Simulation summary

formula; space group; theory; surface energy [J/m²]
(10-12)-oriented ZrAgZn surface; P63/mmc, no. 194; r2SCAN meta-GGA; 1.45
(111)-oriented Zr2As3Se surface; P4mm, no. 99; r2SCAN meta-GGA; 0.73